Calculations on the scandium–vacancy complex (Sc_Hf–V_O) in o-HfO2 (Pca2_1, No. 29) (charge +2, spin 1/2, on the O site with 3 Hf at a mean 2.10 Å, about C1 symmetry, nucleus: Hf with 7 O at 2.09 to 2.20 Å, 2.15 Å from the atom with the most spin) with r2SCAN on HSE06 geometries (remark: the electron may be partly the host's own; the isotropic part lacks core polarization) yield a ¹⁷⁷Hf Fermi contact hyperfine interaction of -19.1 MHz and an axial part (A∥ − A_iso)/2 of the ¹⁷⁷Hf hyperfine tensor of -0.74 MHz.